First-principles data

YNb6Sn6 (P6/mmm, hexagonal)
functional: LDA
mean density of states in a window of roughly ±0.4 eV centred on EF: 0.438 states/eV per atom

ScNbIr6B (F-43m), Ta substituting for Nb, 1 in 4
functional: LDA
mean density of states in a window of roughly ±0.4 eV centred on EF: 0.416 states/eV per atom

IrPt2PdSi4 (Pm, monoclinic)
functional: PBEsol
mean density of states in a window of roughly ±0.4 eV centred on EF: 0.245 states/eV per atom

WTi2VO8 (C222, orthorhombic)
functional: TPSS
mean density of states in a window of roughly ±0.4 eV centred on EF: 0.442 states/eV per atom
spin polarization near EF: 44.13 %
maximum spin magnetic moment on a single atom: 1.712 Bohr magnetons

cubic silicon diphosphide, B_i^0, 24-atom cell
functional: PBE
mean density of states in a window of roughly ±0.4 eV centred on EF: 0.107 states/eV per atom

Hf2Zr2CN3 (R-3m, rhombohedral), W_Zr, 1 in 8
functional: PBEsol
mean density of states in a window of roughly ±0.4 eV centred on EF: 0.266 states/eV per atom

TiAl3 (C2/m), Sc substituting for Ti, 1 in 6
functional: r²SCAN
mean density of states in a window of roughly ±0.4 eV centred on EF: 0.550 states/eV per atom

Y2Pt2SiTe (R3m, rhombohedral), Va_Y^0 (10-fold site), 24-atom cell
functional: PBEsol
mean density of states in a window of roughly ±0.4 eV centred on EF: 0.320 states/eV per atom

NiPd (P4mm), Ag substituting for Pd (site 2 of 3), 8.33% Ag
functional: PBEsol
mean density of states in a window of roughly ±0.4 eV centred on EF: 1.419 states/eV per atom
total magnetization of the cell: 11.05 Bohr magnetons
maximum spin magnetic moment on a single atom: 0.735 Bohr magnetons

antiperovskite Sc3SnC
functional: PBEsol
mean density of states in a window of roughly ±0.4 eV centred on EF: 0.453 states/eV per atom

TaS2 (tantalum(IV) sulfide), Va_Ta^0 in a sheet, 36-atom cell
functional: optB88-vdW
mean density of states in a window of roughly ±0.4 eV centred on EF: 0.392 states/eV per atom

NiAsP (Pca21, orthorhombic), Va_Ni^0, 24-atom cell
functional: PBEsol
mean density of states in a window of roughly ±0.4 eV centred on EF: 0.359 states/eV per atom

CuPt-ordered GaAs0.5Sb0.5, Sn_Ga (next to 1 As and 3 Sb), 1 in 14
functional: LDA
mean density of states in a window of roughly ±0.4 eV centred on EF: 0.118 states/eV per atom

SrAu5 (P6/mmm)
functional: rev-vdW-DF2
mean density of states in a window of roughly ±0.4 eV centred on EF: 0.345 states/eV per atom

Pt3Pd2Ni3Si4 (Pm)
functional: LDA
mean density of states in a window of roughly ±0.4 eV centred on EF: 0.222 states/eV per atom

FeNiP (P-62m, hexagonal)
functional: PBE
mean density of states in a window of roughly ±0.4 eV centred on EF: 0.607 states/eV per atom
spin polarization near EF: -52.44 %
maximum spin magnetic moment on a single atom: 1.307 Bohr magnetons

Si7C (P-43m, cubic)
functional: r²SCAN
mean density of states in a window of roughly ±0.4 eV centred on EF: 0.050 states/eV per atom

HfNbAlC (P-3m1, trigonal)
functional: PBEsol
mean density of states in a window of roughly ±0.4 eV centred on EF: 0.348 states/eV per atom

Heusler LiPd2Ge (Fm-3m)
functional: LDA
mean density of states in a window of roughly ±0.4 eV centred on EF: 0.469 states/eV per atom

CuIn2O4 (I41/amd, tetragonal)
functional: LDA
mean density of states in a window of roughly ±0.4 eV centred on EF: 0.794 states/eV per atom
maximum spin magnetic moment on a single atom: 0.000 Bohr magnetons

PtAg2H2 (C2/m, monoclinic)
functional: LDA
mean density of states in a window of roughly ±0.4 eV centred on EF: 0.162 states/eV per atom

HfTaNb2N4 (P3m1, trigonal), Ta_Nb^0 (site 1 of 2), 32-atom cell
functional: AM05
mean density of states in a window of roughly ±0.4 eV centred on EF: 0.235 states/eV per atom

Au3In (Pmmn, orthorhombic), Sn_In, 25% Sn
functional: r²SCAN
mean density of states in a window of roughly ±0.4 eV centred on EF: 0.307 states/eV per atom

NiCuSi (F-43m, cubic), Ag_Cu, 1 in 8
functional: PBEsol
mean density of states in a window of roughly ±0.4 eV centred on EF: 0.476 states/eV per atom

Si2CGe (R3m, rhombohedral), B_C, 1 in 7
functional: rev-vdW-DF2
remark: doubtful
mean density of states in a window of roughly ±0.4 eV centred on EF: 0.144 states/eV per atom

HfCoNiSi2 (C2/m, monoclinic), Co_Hf^0, 30-atom cell
functional: vdW-DF-cx
mean density of states in a window of roughly ±0.4 eV centred on EF: 0.656 states/eV per atom
spin polarization near EF: -2.19 %
total magnetization of the cell: 0.386 Bohr magnetons
maximum spin magnetic moment on a single atom: 0.348 Bohr magnetons

Sn3Ge2Si (P3m1, trigonal)
functional: PBEsol
mean density of states in a window of roughly ±0.4 eV centred on EF: 0.130 states/eV per atom

pyrite-type gold diantimonide, Bi_Sb, 1 in 16
functional: r²SCAN
mean density of states in a window of roughly ±0.4 eV centred on EF: 0.395 states/eV per atom

Hf6CN3 (Pm, monoclinic), Zr_Hf (site 1 of 6), 8.33% Zr
functional: r²SCAN
mean density of states in a window of roughly ±0.4 eV centred on EF: 0.387 states/eV per atom

ZrTa2Nb3N6 (Cm, monoclinic), Va_N^0 (next to 3 Nb and 3 Ta), 36-atom cell
functional: r²SCAN
mean density of states in a window of roughly ±0.4 eV centred on EF: 0.296 states/eV per atom

ordered Ta0.5Nb0.5S2 (P-6m2, hexagonal), As_S (next to 3 Ta), 1 in 16
functional: r2SCAN+rVV10
mean density of states in a window of roughly ±0.4 eV centred on EF: 0.608 states/eV per atom

MgAl2 (Cmmm, orthorhombic), B_i^0, 36-atom cell
functional: r²SCAN
mean density of states in a window of roughly ±0.4 eV centred on EF: 0.362 states/eV per atom